Simulation summary

Calculations on the point defect N<sub>O</sub> in low quartz (SiO<sub>2</sub>) (x_N = 5.56%) with GGA-PBEsol yield a total spin magnetic moment of the cell of 1 μ_B and a maximum spin magnetic moment on a single atom of 0.535 μ_B.

With HSEsol, we obtain for the neutral point defect Ga<sub>Te</sub> in a sheet of GaTe (supercell size: 36 atoms) (remark: doubtful) a total spin magnetic moment of the cell of 1 μ_B.

Calculations on the point defect Pb<sub>Ga</sub> (site 3 of 3) in Ga<sub>3</sub>AlAs<sub>2</sub>P<sub>2</sub> [No. 1] (1 of 12 replaced) with GGA-PBE (remark: doubtful: the moment doesn't fit the electron count, so bands are partly filled on this k-mesh) yield a total spin magnetic moment of the cell of 0.553 μ_B and a maximum spin magnetic moment on a single atom of 0.049 μ_B.

With GGA-PBE, we obtain for the neutral point defect v<sub>W</sub> (site 3 of 3) in ordered W<sub>0.75</sub>Mo<sub>0.25</sub>O<sub>3</sub> [No. 75] (supercell size: 32 atoms) (remark: doubtful) a total spin magnetic moment of the cell of 1.994 μ_B.

Calculations on a neutral B vacancy in AlBN2 [P3m1] (under -1% of biaxial strain in the (0001) plane, 36-atom cell) with GGA-PBE (remark: doubtful: the moment doesn't fit the electron count, so bands are partly filled on this k-mesh) yield a total spin magnetic moment of the cell of 1.222 μ_B and a maximum spin magnetic moment on a single atom of 0.307 μ_B.

Calculations on Au substituting for Zn in ZnGa2O4 [I41/amd] (1 in 4) with PW91 yield a total spin magnetic moment of the cell of 0.999 μ_B and a maximum spin magnetic moment on a single atom of 0.467 μ_B.

With DFT-LDA, we obtain for a neutral Na vacancy in NaLiTaNbO6 [R3] (40-atom cell) (remark: doubtful: the moment doesn't fit the electron count, so bands are partly filled on this k-mesh) a total spin magnetic moment of the cell of 0.824 μ_B and a maximum spin magnetic moment on a single atom of 0.068 μ_B.

With r2SCAN+D3(BJ)-ATM, we obtain for the point defect Si<sub>N</sub> (site 7 of 8) in YSc<sub>5</sub>In<sub>2</sub>N<sub>8</sub> [No. 160] (1 of 24 replaced) a total spin magnetic moment of the cell of 1 μ_B and a maximum spin magnetic moment on a single atom of 0.180 μ_B.

Calculations on the neutral point defect v<sub>S</sub> (site 1 of 3) in a sheet of ordered HfS<sub>1.5</sub>Se<sub>0.5</sub> (supercell size: 36 atoms) with r2SCAN+D3(BJ) (remark: doubtful: the moment doesn't fit the electron count, so bands are partly filled on this k-mesh) yield a total spin magnetic moment of the cell of 1 μ_B and a maximum spin magnetic moment on a single atom of 0.048 μ_B.

With GGA-PBEsol, we obtain for the point defect N<sub>O</sub> (next to 2 Ga and 2 In) in InGaO<sub>3</sub> [No. 155] (x_N = 8.33%) a total spin magnetic moment of the cell of 1 μ_B and a maximum spin magnetic moment on a single atom of 0.459 μ_B.

With WC, we obtain for Zr substituting for Nb in Li2BiNbO6 [R-3] (1 in 4) (remark: doubtful: the moment doesn't fit the electron count, so bands are partly filled on this k-mesh) a total spin magnetic moment of the cell of 0.851 μ_B and a maximum spin magnetic moment on a single atom of 0.057 μ_B.

Calculations on Nb substituting for Ti in HfTiO4 [I-4m2] (1 in 5) with r2SCAN+D3(BJ) (remark: doubtful) yield a total spin magnetic moment of the cell of 0.109 μ_B and a maximum spin magnetic moment on a single atom of 0.020 μ_B.

With WC, we obtain for V substituting for Zr in ZrO2 [P42/nmc] (1 in 8) a total spin magnetic moment of the cell of 1 μ_B and a maximum spin magnetic moment on a single atom of 0.744 μ_B.

With GGA-PBE, we obtain for the point defect N<sub>O</sub> (site 2 of 3) in Zr<sub>3</sub>GeO<sub>8</sub> [No. 65] (1 of 16 replaced) a total spin magnetic moment of the cell of 1 μ_B and a maximum spin magnetic moment on a single atom of 0.538 μ_B.

With PBE+D3(BJ), we obtain for the point defect In<sub>Mg</sub> in CdI2-type MgBr<sub>2</sub> (doped with 11.1% indium and biaxially strained by -0.5% in the (0001) plane) (remark: doubtful) a total spin magnetic moment of the cell of 0.481 μ_B and a maximum spin magnetic moment on a single atom of 0.175 μ_B.

With optB88-vdW, we obtain for Cd substituting for Al in MnFe2Al [Immm] (under +0.75% of biaxial strain in the (100) plane ({110} on the underlying cubic axes), 1 in 8) (remark: doubtful) a total spin magnetic moment of the cell of 0.355 μ_B and a maximum spin magnetic moment on a single atom of 2.179 μ_B.

With r2SCAN+rVV10, we obtain for the neutral point defect v<sub>Cd</sub> in CaCdSi<sub>2</sub>O<sub>6</sub> [No. 15] (supercell size: 40 atoms) a total spin magnetic moment of the cell of 2 μ_B and a maximum spin magnetic moment on a single atom of 0.251 μ_B.

With GGA-PBE, we obtain for the point defect Sb<sub>Mo</sub> in ordered W<sub>0.5</sub>Mo<sub>0.5</sub>S<sub>2</sub> [No. 187] (doped with 25% antimony and biaxially strained by +2.25% in the (0001) plane) (remark: doubtful) a total spin magnetic moment of the cell of 0.000 μ_B and a maximum spin magnetic moment on a single atom of 0.000 μ_B.

Calculations on the neutral point defect v<sub>N</sub> (next to 2 Si and 1 Ti) in TiSiN<sub>2</sub>O [No. 9] (supercell size: 30 atoms) with GGA-PBE yield a total spin magnetic moment of the cell of 0.999 μ_B and a maximum spin magnetic moment on a single atom of 0.387 μ_B.

With r²SCAN, we obtain for Mg substituting for Na in NaCrSe2 [R-3m] (1 in 7) a total spin magnetic moment of the cell of 22 μ_B and a maximum spin magnetic moment on a single atom of 3.294 μ_B.

Calculations on the neutral point defect v<sub>Na</sub> (10-fold site) in Na<sub>4</sub>HgP<sub>2</sub> [No. 166] (supercell size: 28 atoms) with r²SCAN (remark: doubtful) yield a total spin magnetic moment of the cell of 0.994 μ_B.

With GGA-PBE, we obtain for the neutral point defect v<sub>F</sub> (next to 3 F, 2 Lu and 1 Y) in YLuF<sub>6</sub> [No. 10] (supercell size: 32 atoms) a total spin magnetic moment of the cell of 1.001 μ_B and a maximum spin magnetic moment on a single atom of 0.173 μ_B.

With r2SCAN+D3(BJ)-ATM, we obtain for the neutral point defect v<sub>Au</sub> (site 2 of 2) in Au<sub>2</sub>SnS<sub>3</sub> [No. 9] (supercell size: 36 atoms) a total spin magnetic moment of the cell of 1 μ_B and a maximum spin magnetic moment on a single atom of 0.226 μ_B.

Calculations on As substituting for S in Zr3S2Se4 [P-3m1] (1 in 8) with DFT-LDA (remark: doubtful) yield a total spin magnetic moment of the cell of 0.002 μ_B and a maximum spin magnetic moment on a single atom of 0.000 μ_B.

Calculations on the point defect Ga<sub>Zn</sub> (site 1 of 3) in Mg<sub>3</sub>Zn<sub>3</sub>S<sub>5</sub>Se [No. 156] (1 of 12 replaced) with r2SCAN+rVV10 (remark: doubtful: the moment doesn't fit the electron count, so bands are partly filled on this k-mesh) yield a total spin magnetic moment of the cell of 0.778 μ_B and a maximum spin magnetic moment on a single atom of 0.157 μ_B.

With SCAN, we obtain for the point defect W<sub>I</sub> in LiIO<sub>3</sub> [No. 143] (1 of 6 replaced) a total spin magnetic moment of the cell of 1 μ_B and a maximum spin magnetic moment on a single atom of 0.206 μ_B.

Calculations on the neutral point defect v<sub>Cl</sub> in FePCl [No. 31] (supercell size: 24 atoms) with GGA-PBEsol (remark: doubtful: the moment doesn't fit the electron count, so bands are partly filled on this k-mesh) yield a total spin magnetic moment of the cell of 0.812 μ_B and a maximum spin magnetic moment on a single atom of 0.433 μ_B.

Calculations on the point defect N<sub>O</sub> (site 1 of 4) in ordered Hf<sub>0.25</sub>Ti<sub>0.75</sub>O<sub>2</sub> [No. 10] (x_N = 12.5%) with DFT-LDA yield a total spin magnetic moment of the cell of 0.987 μ_B and a maximum spin magnetic moment on a single atom of 0.517 μ_B.

Calculations on the point defect Ga<sub>Sn</sub> (4-fold site) in SnSi<sub>2</sub>CGe<sub>2</sub> [No. 156] (x_Ga = 16.7%) with DFT-LDA (remark: doubtful) yield a total spin magnetic moment of the cell of 0.001 μ_B and a maximum spin magnetic moment on a single atom of 0.000 μ_B.

Calculations on Sn substituting for Ga in Li2GaAlO4 [C2221] (1 in 4) with GGA-PBE yield a total spin magnetic moment of the cell of 0.925 μ_B and a maximum spin magnetic moment on a single atom of 0.215 μ_B.

Calculations on the neutral point defect v<sub>As</sub> in InAl<sub>2</sub>P<sub>2</sub>As [No. 156] (supercell size: 24 atoms) with PBEsol+D3(BJ) (remark: doubtful: the moment doesn't fit the electron count, so bands are partly filled on this k-mesh) yield a total spin magnetic moment of the cell of 0.778 μ_B and a maximum spin magnetic moment on a single atom of 0.055 μ_B.

Calculations on the neutral point defect v<sub>C</sub> in calcite (CaCO<sub>3</sub>) (supercell size: 40 atoms) with r²SCAN yield a total spin magnetic moment of the cell of 3.997 μ_B and a maximum spin magnetic moment on a single atom of 1.095 μ_B.